The O–Zn complex (OP–ZnGa) in zincblende gallium(III) phosphide (charge -1, spin 1/2, about Cs symmetry, nucleus: Zn with 1 O at 2.12 Å and 3 P at 2.38 to 2.40 Å, part of the defect, 3.61 Å from the atom with the most spin) was studied in r2SCAN on HSE06 geometries (remark: this charge is never the stable one), where its quadrupole coupling constant of ⁶⁷Zn equals 10.4 MHz and its site spin magnetisation (Voronoi-cell integration) equals 0.019 electrons.
Within PBEsol on HSE06 geometries, the Zn–Zn complex (ZnAl–ZnAl) in wurtzite aluminium nitride (charge -1, spin 1/2, about Cs symmetry, nucleus: Zn with 4 N at 1.97 to 2.10 Å, part of the defect, 2.1 Å from the atom with the most spin) is found to have a quadrupole coupling constant of ⁶⁷Zn of 26.7 MHz and a site spin magnetisation (Voronoi-cell integration) of 0.057 electrons.
The Y–Zn complex (YAl–ZnAl) in alpha-aluminium oxide (charge +1, spin 1, about C1 symmetry, nucleus: Zn with 4 O at 1.87 to 2.05 Å, part of the defect, 2.51 Å from the atom with the most spin) was studied in DD-PBE0 on HSE06 geometries, where its quadrupole coupling constant of ⁶⁷Zn equals 35.6 MHz and its site spin magnetisation (Voronoi-cell integration) equals 0.011 electrons.
Al on Zn's site next to Li on Zn's site in InGaZnO4 (space group P2/m) (Ga and Zn ordered in rows, charge +1, spin 1/2, about C1 symmetry, nucleus: Zn with 4 O at 1.96 to 2.04 Å, 2.04 Å from the atom with the most spin) was studied in HSE06 hybrid DFT, where its quadrupole coupling constant of ⁶⁷Zn equals 14.1 MHz, its EFG asymmetry (Vxx − Vyy)/Vzz equals 0.41, its site spin magnetisation (Voronoi-cell integration) equals -0.002 electrons, its local s-channel spin population (PAW-sphere projection) equals -0.003 electrons, its p-projected spin magnetization within the atom's PAW sphere equals -0.005 electrons and its integrated d spin density inside the atomic PAW sphere equals 0.007 electrons.
Within r2SCAN on HSE06 geometries, the Cu–In complex (CuZn–InZn) in wurtzite zinc(II) oxide (space group P6_3mc, no. 186) (charge +1, spin 1/2, about C1 symmetry, nucleus: Zn with 4 O at 1.94 to 2.00 Å, 3.34 Å from the atom with the most spin) (remark: the sign means little, as η is near 1) is found to have a quadrupole coupling constant of ⁶⁷Zn of 7.27 MHz.